FeO6V2 (space group C2/c), element: Fe by PBEsol+U+V → average linear-response Hubbard U 8.12 eV, mean linear-response V (metal–ligand) 1.23 eV, d-projected weight at the valence-band maximum (VBM) within PBEsol+U+V 29 %
ScAlCO (space group R-3m), temperature: 300, grain: 1 by HSE06 → phonon thermal conductivity along c at 300 K from Boltzmann transport calculations with the HSE06 hybrid functional 17.55 W/m·K
TaGe2 (space group P6222) by the bands' velocities (r2SCAN, with PBEsol's spin-orbit correction) → ω_p (r2SCAN + SOC correction, if any) 3.80 eV
BiNa5O5 (space group C2/m) by r2SCAN → average sound velocity v_m 3.42 km/s, longitudinal sound velocity along the fastest direction 6.08 km/s, minimum sound velocity over all directions 2.38 km/s, Z_ac (polycrystalline) 23.5 MRayl, amorphous limit of the lattice thermal conductivity at 300 K from the Cahill model 0.99 W/m·K
Hf6NiSb2 (space group P-62m) by r2SCAN → K_0 133 GPa
BaGeO3 (space group P-1) by r2SCAN → lattice thermal conductivity along the most conductive direction at 300 K (BTE, r2SCAN) 1.72 W/m·K
Ba6In2O (space group P21/c) by r2SCAN (remark: the magnetic order is undecided) → site magnetic moment (max.) 0.03 μB, saturation magnetic polarisation J_s 0.02 T, absolute value of the spin polarization at E_F 18 %
Ag10O13Si4 (space group P-1) by r2SCAN → calculated density 6.32 g/cm3, decomposition energy ΔE_d (compound minus competing phases) 23 meV per atom, cohesive energy 4.53 eV per atom
CaIrMg4 (space group Cmcm) by r2SCAN → average volume per atom 23 Å3/atom
As3Ni4Sn (space group Imm2) by Meep, on r2SCAN → 248 nm extinction ratio as a wire-grid polarizer 28.3 dB, pass-axis transmittance of the wire grid at 248 nm 49 %
(201)-oriented K3SbSe3 surface (space group P213) by r2SCAN+rVV10 → γ_surf 0.4 J/m2
In2NTi2 (space group R-3m) by r2SCAN → calculated density 6.84 g/cm3, decomposition energy ΔE_d (compound minus competing phases) 35 meV per atom, cohesive energy 4.72 eV per atom, Fermi-level density of states 0.56 per eV per atom